- monoclinic GaAl2P3 in Cc: DFT-PBE calculated bandgap energy 1.61 eV
- trigonal Al2NP in P3m1, -2% biaxial strain in the (0001) plane: DFT (r2SCAN) total energy per atom referenced to zero strain 10.20 meV atom⁻¹, half-trace of the in-plane stress tensor (compression negative) -5.550 GPa
- SbNbSe4, two-dimensional (2D) nanosheet, +0.75% biaxial strain in its plane: PET-OMat-S (machine-learned potential) total energy per atom referenced to zero strain 0.965 meV atom⁻¹, average in-plane stress (tensile positive) 0.477 N/m
- orthorhombic NiCoPt2 in Cmmm: EAM (force field) volume 12.8 A^3/atom